Simulation summary

When the solution-phase equilibrium [Cd(NO<sub>3</sub>)(H<sub>2</sub>O)<sub>5</sub>]⁺ ⇄ [Cd(NO<sub>3</sub>)(OH)(H<sub>2</sub>O)<sub>4</sub>] + H⁺ (solvent: water) (ligand, in any protonation state: nitrate) is calculated with ωB97M-V/C-PCM//B3LYP-D4 with no outer waters and a literature proton hydration energy (remark: the same calculation in ωB97M-V/SMD missed its lab check), the acid dissociation exponent at 25 °C is 11.0.
When the aqueous equilibrium H2CO3 ⇌ HCO3⁻ + H⁺ (ligand, in any protonation state: carbonate) is calculated with ωB97M-V/SMD//B3LYP-D4 with 12 explicit outer waters (remark: the method's mean absolute error on like measurements is 1.1 log units), the acid dissociation exponent at 25 °C is 3.8 and the Δ<sub>r</sub>G° at 25 °C is 21.6 kJ mol⁻¹.
We ran PBE0-D3(BJ)/SMD//B3LYP-D4 with no outer waters and a literature proton hydration energy on the reaction [ReO<sub>2</sub>(O<sub>2</sub>)(OH)(H<sub>2</sub>O)](aq) ⇌ [ReO<sub>3</sub>(O<sub>2</sub>)]⁻(aq) + H<sub>2</sub>O + H⁺(aq) (ligand, in any protonation state: peroxide) (remark: the same calculation in ωB97M-V/SMD missed its lab check; the method's mean absolute error on like measurements is 4.1 log units) and found that its acid dissociation exponent at 25 °C is -8.0.
We ran ωB97M-V/SMD//B3LYP-D4 with 12 explicit outer waters on the aqueous-phase conversion of [TiO(OH)<sub>3</sub>]⁻ to [TiO(OH)<sub>4</sub>]²⁻ that consumes H<sub>2</sub>O and liberates H⁺ (remark: this method missed its lab check; the method's mean absolute error on like measurements is 1.6 log units) and found that its acid dissociation exponent at 25 °C is 9.1 and its Δ<sub>r</sub>G° at 25 °C is 52.1 kJ mol⁻¹.
When the solution-phase equilibrium [VO<sub>2</sub>Cl(OH)]⁻ ⇄ [VO<sub>3</sub>Cl]²⁻ + H⁺ (solvent: water) is calculated with PBE0-D3(BJ)/SMD//B3LYP-D4 with no outer waters and a literature proton hydration energy (remark: the same calculation in ωB97M-V/SMD missed its lab check; the method's mean absolute error on like measurements is 4.1 log units), the acid dissociation exponent at 25 °C is 13.4.
When the aqueous-phase deprotonation reaction [Pd(C<sub>6</sub>H<sub>5</sub>N<sub>3</sub>)(H<sub>2</sub>O)<sub>3</sub>]²⁺ → [Pd(C<sub>6</sub>H<sub>4</sub>N<sub>3</sub>)(H<sub>2</sub>O)<sub>3</sub>]⁺ + H⁺ (ligand, in any protonation state: benzotriazole) is calculated with ωB97M-V/SMD//B3LYP-D4 with 12 explicit outer waters plus a DLPNO-CCSD(T) correction found without them (remark: the same calculation in ωB97M-V/SMD missed its lab check; the method's mean absolute error on like measurements is 1.9 log units), the acid dissociation exponent at 25 °C is 2.8.
When the ionization of [Zn(C<sub>6</sub>H<sub>6</sub>O<sub>7</sub>)(H<sub>2</sub>O)<sub>3</sub>] in water to its conjugate base [Zn(C<sub>6</sub>H<sub>5</sub>O<sub>7</sub>)(H<sub>2</sub>O)<sub>3</sub>]⁻ and H⁺ (ligand, in any protonation state: citrate) is calculated with r2SCAN-D4/SMD//B3LYP-D4 with no outer waters and a literature proton hydration energy (remark: the same calculation in ωB97M-V/SMD missed its lab check; the method's mean absolute error on like measurements is 4.0 log units), the acid dissociation exponent at 25 °C is 2.3.
When the solution-phase equilibrium [SbF(OH)<sub>5</sub>]⁻ ⇄ [SbOF(OH)<sub>4</sub>]²⁻ + H⁺ (solvent: water) is calculated with ωB97M-V/SMD//B3LYP-D4 with 12 explicit outer waters (remark: this method missed its lab check; the method's mean absolute error on like measurements is 1.6 log units), the acid dissociation exponent at 25 °C is 12.2 and the Δ<sub>r</sub>G° at 25 °C is 69.5 kJ mol⁻¹.
When the aqueous protolysis reaction [In(NH<sub>2</sub>OH)(H<sub>2</sub>O)<sub>5</sub>]³⁺ ⇄ [In(NH<sub>2</sub>OH)(OH)(H<sub>2</sub>O)<sub>4</sub>]²⁺ + H⁺ (ligand, in any protonation state: hydroxylamine) is calculated with r2SCAN-D4/SMD//B3LYP-D4 with 12 explicit outer waters (remark: the same calculation in ωB97M-V/SMD missed its lab check; the method's mean absolute error on like measurements is 2.6 log units), the acid dissociation exponent at 25 °C is 1.0.
We ran ωB97M-V/SMD//B3LYP-D4 with 12 explicit outer waters on the ionization of [Mn(OH)<sub>3</sub>(H<sub>2</sub>O)<sub>3</sub>] in water to its conjugate base [Mn(OH)<sub>4</sub>(H<sub>2</sub>O)<sub>2</sub>]⁻ and H⁺ (remark: this method missed its lab check; the method's mean absolute error on like measurements is 1.6 log units) and found that its acid dissociation exponent at 25 °C is 6.8 and its Δ<sub>r</sub>G° at 25 °C is 38.7 kJ mol⁻¹.
When the acid dissociation C<sub>2</sub>H<sub>8</sub>NO⁺ ⇌ C<sub>2</sub>H<sub>7</sub>NO + H⁺ in water (ligand, in any protonation state: ethanolamine) is calculated with ωB97M-V/SMD//B3LYP-D4 with no outer waters and a literature proton hydration energy (remark: this method missed its lab check; the method's mean absolute error on like measurements is 3.0 log units), the acid dissociation exponent at 25 °C is 7.2 and the Δ<sub>r</sub>G° at 25 °C is 41.1 kJ mol⁻¹.
When the aqueous equilibrium [Pb(NO3)(H2O)4]⁺ ⇌ [Pb(NO3)(OH)(H2O)2] + H2O + H⁺ (ligand, in any protonation state: nitrate) is calculated with r2SCAN-D4/SMD//B3LYP-D4 with no outer waters and a literature proton hydration energy (remark: the same calculation in ωB97M-V/SMD missed its lab check; the method's mean absolute error on like measurements is 4.0 log units), the acid dissociation exponent at 25 °C is 5.2.
When the aqueous equilibrium C3H8NO2⁺ ⇌ C3H7NO2 + H⁺ (ligand, in any protonation state: β-alaninate) is calculated with ωB97M-V/SMD//B3LYP-D4 with no outer waters and a literature proton hydration energy (remark: this method missed its lab check; the method's mean absolute error on like measurements is 3.0 log units), the acid dissociation exponent at 25 °C is 3.5 and the Δ<sub>r</sub>G° at 25 °C is 19.9 kJ mol⁻¹.
We ran ωB97M-V/C-PCM//B3LYP-D4 with no outer waters and a literature proton hydration energy on the aqueous equilibrium [Zn(H3SiO4)(H2O)5]⁺ ⇌ [Zn(H3SiO4)(OH)(H2O)4] + H⁺ (ligand, in any protonation state: silicate) (remark: the same calculation in ωB97M-V/SMD missed its lab check) and found that its acid dissociation exponent at 25 °C is 8.8.
We ran r2SCAN-D4/SMD//B3LYP-D4 with no outer waters and a literature proton hydration energy on the ionization of [Si(H<sub>3</sub>SiO<sub>4</sub>)<sub>2</sub>(OH)<sub>2</sub>] in water to its conjugate base [Si(H<sub>2</sub>SiO<sub>4</sub>)(H<sub>3</sub>SiO<sub>4</sub>)(OH)<sub>2</sub>]⁻ and H⁺ (ligand, in any protonation state: silicate) (remark: the same calculation in ωB97M-V/SMD missed its lab check; the method's mean absolute error on like measurements is 4.0 log units) and found that its acid dissociation exponent at 25 °C is 7.1.
We ran PBE0-D3(BJ)/SMD//B3LYP-D4 with no outer waters and a literature proton hydration energy on the aqueous equilibrium [WO(C6H6O7)(OH)2] ⇌ [WO2(C6H6O7)(OH)]⁻ + H⁺ (ligand, in any protonation state: citrate) (remark: the same calculation in ωB97M-V/SMD missed its lab check; the method's mean absolute error on like measurements is 4.1 log units) and found that its acid dissociation exponent at 25 °C is 1.1.
When the acid dissociation NH<sub>3</sub>OH⁺ ⇌ NH<sub>2</sub>OH + H⁺ in water (ligand, in any protonation state: hydroxylamine) is calculated with r2SCAN-D4/SMD//B3LYP-D4 with 12 explicit outer waters (remark: the method's mean absolute error on like measurements is 2.0 log units), the acid dissociation exponent at 25 °C is 5.1.
We ran ωB97M-V/C-PCM//B3LYP-D4 with no outer waters and a literature proton hydration energy on the solution-phase equilibrium [Fe(C<sub>2</sub>O<sub>4</sub>)(H<sub>2</sub>O)<sub>4</sub>]⁺ ⇄ [Fe(C<sub>2</sub>O<sub>4</sub>)(OH)(H<sub>2</sub>O)<sub>3</sub>] + H⁺ (solvent: water) (ligand, in any protonation state: oxalate) (remark: the same calculation in ωB97M-V/SMD missed its lab check) and found that its acid dissociation exponent at 25 °C is -5.5.
When the solution-phase equilibrium [TiO(C<sub>2</sub>H<sub>2</sub>O<sub>4</sub>)(H<sub>2</sub>O)<sub>4</sub>]²⁺ ⇌ [Ti(C<sub>2</sub>O<sub>4</sub>)(OH)(H<sub>2</sub>O)<sub>3</sub>]⁺ + H⁺ + H<sub>2</sub>O (solvent: water) (ligand, in any protonation state: oxalate) is calculated with ωB97M-V/SMD//B3LYP-D4 with 12 explicit outer waters plus a DLPNO-CCSD(T) correction found without them (remark: the same calculation in ωB97M-V/SMD missed its lab check; the method's mean absolute error on like measurements is 1.9 log units; a structure keeps a stray imaginary mode), the acid dissociation exponent at 25 °C is 0.8.
When the solution-phase equilibrium [Ni(OH)(H<sub>2</sub>O)<sub>5</sub>]⁺ ⇄ [Ni(OH)<sub>2</sub>(H<sub>2</sub>O)<sub>4</sub>] + H⁺ (solvent: water) is calculated with LC-ωPBE-D3(BJ)/SMD//B3LYP-D4 with no outer waters and a literature proton hydration energy (remark: the same calculation in ωB97M-V/SMD missed its lab check; the method's mean absolute error on like measurements is 4.1 log units), the acid dissociation exponent at 25 °C is 16.1.
When the aqueous equilibrium [Ge(C2H3O2)(OH)4]⁻ + H2O ⇌ [Ge(C2H3O2)(OH)5]²⁻ + H⁺ (ligand, in any protonation state: acetate) is calculated with r2SCAN-D4/SMD//B3LYP-D4 with 12 explicit outer waters (remark: the same calculation in ωB97M-V/SMD missed its lab check; the method's mean absolute error on like measurements is 2.6 log units), the acid dissociation exponent at 25 °C is 8.3.
When the solution-phase equilibrium [MoO<sub>2</sub>(O<sub>2</sub>)(OH)]⁻ ⇄ [MoO<sub>3</sub>(O<sub>2</sub>)]²⁻ + H⁺ (solvent: water) (ligand, in any protonation state: peroxide) is calculated with ωB97M-V/SMD//B3LYP-D4 with 12 explicit outer waters (remark: this method missed its lab check; the method's mean absolute error on like measurements is 1.6 log units), the acid dissociation exponent at 25 °C is 7.9 and the Δ<sub>r</sub>G° at 25 °C is 45.1 kJ mol⁻¹.
When the formation of neutral [Cu(C<sub>2</sub>H<sub>3</sub>O<sub>2</sub>)(OH)(H<sub>2</sub>O)<sub>3</sub>] plus H<sub>2</sub>O and H⁺ from the [Cu(C<sub>2</sub>H<sub>3</sub>O<sub>2</sub>)(H<sub>2</sub>O)<sub>5</sub>]⁺ cation in water (ligand, in any protonation state: acetate) is calculated with ωB97M-V/C-PCM//B3LYP-D4 with no outer waters and a literature proton hydration energy (remark: the same calculation in ωB97M-V/SMD missed its lab check), the acid dissociation exponent at 25 °C is 5.8.
When the aqueous equilibrium [Ce(H2PO4)(H2O)8]³⁺ ⇌ [Ce(H2PO4)(OH)(H2O)6]²⁺ + H2O + H⁺ (ligand, in any protonation state: phosphate) is calculated with r2SCAN-D4/SMD//B3LYP-D4 with no outer waters and a literature proton hydration energy (remark: the same calculation in ωB97M-V/SMD missed its lab check; the method's mean absolute error on like measurements is 4.0 log units), the acid dissociation exponent at 25 °C is -5.6.